Calculated properties

isolated Be⁰–Cd⁰ atom pair, lowest-energy state found, classical scattering from the repulsive branch, as a function of c.m. collision energy by scalar-relativistic LDA (remark: not checked against measurements) -> momentum-transfer cross section (at 100 eV) 2.35 Å², momentum-transfer cross section (at 300 eV) 1.29 Å², momentum-transfer cross section (at 1000 eV) 0.564 Å², momentum-transfer cross section (at 3000 eV) 0.237 Å²
HfO₂ in non-crystalline form, reaction Hf-O + HCl → Hf-Cl + H-O of one molecule with one Hf-O bond, at one 1.92 Å bond picked for a low transition state and for a low product, with the attacked Hf bonded to 7 O, and the leaving O to 2 Hf at an angle of 113° to the bond, before the molecule comes by r²SCAN+rVV10 (remark: a learned potential made the glass) -> Bader charge of the attacked Hf 2.59 e, Bader charge of the leaving O -1.23 e
the gas-phase ion-pair formation e⁻ + YCl3(CO) → YCl3⁻ + CO⁺ + e⁻ by B2GP-PLYP-D3(BJ)//ωB97X-D3(BJ) (remark: not checked against measurements) -> thermochemical threshold energy at 0 K 13.17 eV
elementary step CHCHC(O)CHCHC* + O* → CCHCHC(O)CHC* + OH* on Mo(110) by rev-vdW-DF2 (remark: this method missed its lab check) -> activation barrier from the separately adsorbed reactants 1.57 eV
4H-SiC (P6₃mc), Cᵢ-Hᵢ pair, polytype 4H, total charge Q = 0, local symmetry Cs by HSE06 at r²SCAN's lattice -> bond length C-H (at the defect) 1.097 Å
gas-phase dissociation Ir(MeCp)(C4H6) → Ir(MeCp) + 1,3-C4H6, ligand: butadiene by r²SCAN-D4//ωB97X-D3(BJ) (remark: not checked against measurements) -> bond dissociation energy at 0 K 4.72 eV
AlN (aluminum nitride) (P6₃mc), ordered alloy with C substituting for 1 of 8 N atoms, wurtzite structure, neutral Al8N7C cell of symmetry Cm, in shear on (10-10) along [-12-10], other stresses relaxed by DFT (PBEsol) (remark: not checked against measurements; the magnetic moment jumps along the path; the cell distorts with no load, and only one orientation of that was followed; earlier instabilities weren't tested) -> ideal shear strength (first peak of the true stress) 13.6 GPa, engineering shear strain at the peak stress 21 %, change in the ideal shear strength from the pure host's -19.0 %
amorphous Al2O3 with 7.2 OH per nm², reaction O-[C6H15Si]* + MoCl5 → O-MoCl4* + [C6H15Si]Cl at a full inhibitor layer of butyl(dimethylamino)dimethylsilane (bound by SiMe2(nBu)(NMe2) + H* → SiC6H15* + C2H7N; 2.7 per nm²), 1.11 nm² cell by rev-vdW-DF2//r²SCAN+rVV10 (remark: not checked against measurements; one patch of a glass that a learned potential made; the slab has a lower form) -> reaction energy (from the separated reactants to the adsorbed products) 0.05 eV
electron ionization of gaseous GeH₂(NH₂)₂ with neutral loss of GeH₂(NH₂) to leave NH₂⁺ and 2 free electrons by ωB97M-V//ωB97X-D3(BJ) (remark: not checked against measurements) -> thermochemical threshold energy at 0 K 14.68 eV
alpha-quartz SiO2 (P3221), interstitial B, charge +2, spin 1/2, about C1 symmetry, nucleus: O with 1 B at 1.48 Å and 2 Si at 1.77 to 1.79 Å, 1.48 Å from the atom with the most spin by PBEsol on HSE06 geometries (remark: this charge is never the stable one) -> isotropic ¹⁷O hyperfine coupling a -71.0 MHz, axial ¹⁷O hyperfine coupling b (A∥ = a + 2b) -4.24 MHz, quadrupole coupling eQVzz/h of ¹⁷O 6.38 MHz, net spin on the atom (in its Voronoi cell) 0.036 electrons
gas-phase reaction Mo(OEt)6 → MoH(OEt)5 + MeCHO by ωB97M(2)//PBE0-D3(BJ) (remark: not checked against measurements) -> activation enthalpy at 298 K (one step) 186.4 kJ/mol
surface step H₂O* + I* ⟶ HI* + OH* on NbSi₂(101̄2) terminated by Si by harmonic transition-state theory on RPBE//rev-vdW-DF2 -> log10 of the forward rate constant in s⁻¹ (200 °C, per site at unit coverages) 3.5, log10 of the forward rate constant in s⁻¹ (300 °C, per site at unit coverages) 4.9, log10 of the forward rate constant in s⁻¹ (400 °C, per site at unit coverages) 5.9, log10 of the backward rate constant in s⁻¹ (300 °C, per site at unit coverages) 9.9
Cl-passivated Si(001)-2×1, reaction GeCl2(g) + Cl* → GeCl3* (insertion in a surface bond) at a surface Si atom, periodic cell with a 2.36 nm² cross section by r²SCAN+rVV10 (remark: not checked against measurements) -> adsorption energy before reaction (negative if bound) -0.35 eV, reaction energy (from the separated reactants to the product) -0.38 eV
amorphous InGaZnO4 of low density (4.75 g/cm³) by DFT (r2SCAN) (remark: a learned potential made the glass) -> mean coordination number of O 3.27
Σ3 [11̄0] (110)/(114) asymmetric tilt boundary in fcc iridium by DFT (r2SCAN) -> shortest Ir-Ir distance 2.61 Å
aqueous conversion of [Hf(H2PO2)(OH)3(H2O)2] (distorted octahedral, singlet, ligand bound by 1 O) to [Hf(H2PO2)(OH)3(H2O)] (trigonal bipyramidal, singlet, ligand bound by 1 O), balanced by liquid water; ligand, in any protonation state: hypophosphite by r²SCAN-D4/SMD//B3LYP-D4 with no outer waters (remark: not checked against measurements) -> standard Gibbs energy change at 25 °C 21.2 kJ/mol